LAK on r²SCAN geometries gives a Ga atom (neighbours O at 1.82, 1.89 and 1.91 Å; H at 1.57 Å; nearest metal In at 2.96 Å; 1.57 Å from the defect) at an O vacancy holding one H (charge -1; as H on metal; the missing O was bonded to 2 In, 1 Ga and 1 Zn; nearest metals In at 2.1 Å, Zn at 2.1 Å, Ga at 2.3 Å, In at 2.9 Å and Ga at 3.4 Å) in a-InGaZnO (In:Ga:Zn = 2:3:1) (remark: such values missed their lab check; a learned potential made the glass; it may ionize in a larger cell; metals trap two of the electrons, and in HSE06 such forms are almost never as stable as charge +1) a ⁷¹Ga NMR quadrupolar coupling parameter C_Q of 23.3 MHz and an asymmetry parameter of the nuclear quadrupole interaction of 0.62. HSE06 on r²SCAN geometries gives a Ga atom (bonded to 5 O; to 6 O without the defect; 2.34 Å from the defect) at an O vacancy holding one H (charge +1; as H on metal; the missing O was bonded to 1 In, 2 Ga and 1 Zn; nearest metals Ga at 1.8 Å, Zn at 2.1 Å, Ga at 2.3 Å, In at 2.4 Å and Ga at 3.5 Å) in amorphous In-Ga-Zn oxide (In:Ga:Zn = 1:4:1) (remark: such values missed their lab check; a learned potential made the glass) a ⁷¹Ga NMR quadrupolar coupling parameter C_Q of 18.7 MHz. r²SCAN with semicore states predicts that a Ga atom (bonded to 4 O at 1.81 to 1.89 Å) in amorphous In-Ga-Zn oxide (In:Ga:Zn = 2:1:3) (defect-free, quenched sample 6) (remark: such values missed their lab check; a learned potential made the glass) has a ⁷¹Ga NMR quadrupolar coupling parameter C_Q of 16.7 MHz. r²SCAN with semicore states gives a Ga atom (bonded to 4 O at 1.82 to 1.95 Å) in amorphous InGaO_x (In/Ga = 2/1) (non-defective cell, melt-quench realization 5) (remark: such values missed their lab check; a learned potential made the glass) a ⁷¹Ga NMR quadrupolar coupling parameter C_Q of 24.6 MHz. DFT (r2SCAN) gives a Ga atom (with a share of the trapped electrons; neighbours O at 1.91, 1.91 and 1.94 Å; nearest metal Ga at 2.49 Å; 1.78 Å from the defect) at an O vacancy holding one H (charge -1; as H on metal; the missing O was bonded to 2 Ga and 1 Zn; nearest metals Ga at 1.2 Å, Ga at 1.8 Å, Zn at 2.1 Å, Ga at 3.4 Å and Ga at 3.7 Å) in amorphous GaZnO_x (Ga/Zn = 1/1) (remark: such values missed their lab check; a learned potential made the glass; metals trap two of the electrons) a ⁷¹Ga NMR quadrupolar coupling parameter C_Q of -21.6 MHz and an asymmetry parameter of the nuclear quadrupole interaction of 0.49. r²SCAN with semicore states predicts that a Ga atom (bonded to 4 O at 1.80 to 1.89 Å) (the highest in coupling of 3 such) in a-InGaZnO (In:Ga:Zn = 2:1:2) (non-defective cell, melt-quench realization 6) (remark: such values missed their lab check; a learned potential made the glass) has a ⁷¹Ga NMR quadrupolar coupling parameter C_Q of 19.8 MHz. LAK on r²SCAN geometries gives a Ga atom (bonded to 4 O; to 5 O without the defect; 2.36 Å from the defect) at an O vacancy (charge 0; the missing O was bonded to 2 In and 2 Ga; nearest metals In at 2.0 Å, Ga at 2.0 Å, Ga at 2.4 Å, In at 2.9 Å and In at 3.4 Å) in amorphous InGaO_x (In/Ga = 1/1) (remark: such values missed their lab check; a learned potential made the glass; the sign means little, as η is near 1) a ⁷¹Ga NMR quadrupolar coupling parameter C_Q of 13.0 MHz. LAK on r²SCAN geometries gives a Ga atom (bonded to 4 O; 3.00 Å from the defect) at interstitial H (charge -1; as a hydroxyl; nearest metals Ga at 2.4 Å, Zn at 2.4 Å, In at 2.7 Å, Ga at 3.0 Å and Ga at 3.0 Å) in a-InGaZnO (In:Ga:Zn = 1:3:2) (remark: such values missed their lab check; a learned potential made the glass; metals trap two of the electrons, and in HSE06 such forms are almost never as stable as charge +1) a ⁷¹Ga NMR quadrupolar coupling parameter C_Q of -17.1 MHz.